DFT results

At the PBEsol ΔSCF on r²SCAN+rVV10 geometries level, a C atom (in C4H11O2Si; bonded to 2 H, C and Si) of the adsorbed product of the step O-Si(nPr)(OMe)2* + H2O → O-Si(nPr)(OH)(OMe)* + MeOH (earlier: Si(nPr)(OMe)3 binds at O-H and loses OMe as MeOH) on (101) face of alpha-cristobalite SiO2 carrying 4.9 hydroxyls per square nanometre as single silanols (θ = 0.61 nm⁻²) (remark: its lab check passed, but had no case like this; the product may have lower forms) shows a core-level C 1s binding energy (from the vacuum level of the adsorbate-free surface, calibrated to one measured line) of 290.08 eV.
According to optB88-vdW//r²SCAN+rVV10, the reaction Hf(NEtMe)4 → HfC12H32N4(H)* (in which the surface's O-H bond parts, with what it took from the surface in brackets; Hf(NEtMe)4 = tetrakis(ethylmethylamido)hafnium) at a full inhibitor layer of bis(dimethylamino)dimethylsilane (bound by SiMe2(NMe2)2 + H* → SiC4H12N* + C2H7N; 1.7 per nm²) on a-HfO2 slab with 6.7 surface OH per nm² (1.19 nm² supercell) (remark: not checked against measurements; one patch of a glass that a learned potential made) has a transition-state energy (relative to the separated reactants) of -0.78 eV, an activation barrier (from the adsorbed state) of 0.55 eV and a shift of the transition-state energy by the inhibitor (inhibited less uninhibited surface, each at its best site) of 0.96 eV.
At the LDA on rescaled PBEsol geometries level, the B step edge (close-packed, triangular microfacet) on the (111) face of Ir (space group Fm-3m) (unreconstructed, monatomic height) (remark: the same calculation in r2SCAN+rVV10 missed its lab check) shows a step formation energy per length (extrapolated to an isolated step from terraces 5.5 to 14.9 Å wide) of 246.8 meV/Å.
According to transition-state theory on r²SCAN+rVV10, the reaction ethanedithiol → C2H5S2* + H* (by S-H scission, on the surface's metal atoms; ethanedithiol = 1,2-ethanedithiol) on bare TiN(100) (1.16 nm² cell, gas at 10 Pa) (remark: this method missed its lab check on sticking probabilities; a structure isn't fully relaxed; with estimated vibrations) has a log10 of the reverse rate constant in s⁻¹ (250 °C) of 3.5 and a log10 of the reaction probability per collision (250 °C) of 0.0.
At the rev-vdW-DF2//r²SCAN+rVV10 level, the reaction Al(hfac)* + F* + Hhfac(g) → Al(hfac)2* + HF(g) at a top Al atom (originally bonded to 3 F and 3 O) on fluorinated α-Al2O3(0001), with 10.2 F per nm² (in a rebuilt form of the surface, 1.37 nm² cell) (remark: not checked against measurements; a state may be metastable; the starting site has a lower form; the surface has many rebuilt forms, and lower ones may exist) shows a reaction energy of the ligand's uptake of 0.09 eV.
At the ωB97M-V//ωB97X-D3(BJ) level, gaseous GaF2(py) (name: difluoro(pyridine)gallium) (remark: not checked against measurements) shows an adiabatic ionization energy of 6.38 eV.
According to CCSD(T)//ωB97X-D3(BJ), the gas-phase reaction Al(CH3CH(CH3)O)(CH3)2 + SiH3NHSiH3 → Al(N(SiH3)2)(CH3)2 + CH3CH(CH3)OH (second reactant: a molecular model of an imide bridge; surface modeled: silicon nitride) (remark: not checked against measurements) has a reaction enthalpy at 298 K of 30.9 kJ/mol.
At the PBEsol ΔSCF on r²SCAN+rVV10 geometries level, a C atom (bonded to 3 H and N; one of 3 alike) of intact adsorbed NMe3 on clean W(110) (θ = 0.88 nm⁻²) (remark: its lab check passed, but had no case like this) shows a core-level C 1s binding energy (from the Fermi level, calibrated to one measured line) of 285.60 eV.